Simulation summary

compound & case & functional & remark & result \\
\hline
amorphous oxide with a metal composition of In:Ga:Zn = 1:2:1 & Ga atom (neighbours O at 1.88, 1.88, 1.95, 2.02 and 2.08 Å; nearest metal Ga at 2.78 Å; 3.63 Å from the defect) at an O vacancy (charge +2; the missing O was bonded to 1 In and 3 Ga; nearest metals In at 2.0 Å, Ga at 2.3 Å, Ga at 2.3 Å, Ga at 2.6 Å and Ga at 3.4 Å) & HSE06 on r2SCAN geometries & such values missed their lab check; a learned potential made the glass; includes a lasting rearrangement of the glass & nuclear quadrupole coupling constant C_Q of ⁷¹Ga -16.6 MHz; asymmetry parameter of the nuclear quadrupole interaction 0.77 \\
amorphous oxide with a metal composition of In:Ga:Zn = 2:1:2 & Ga atom (bonded to 5 O; 3.07 Å from the defect) at an O vacancy (charge +2; the missing O was bonded to 2 In and 1 Zn; nearest metals In at 1.7 Å, In at 2.4 Å, Zn at 2.8 Å, Ga at 3.1 Å and Zn at 3.5 Å) & LAK on r2SCAN geometries & such values missed their lab check; a learned potential made the glass; the sign means little, as η is near 1 & nuclear quadrupole coupling constant C_Q of ⁷¹Ga 15.0 MHz \\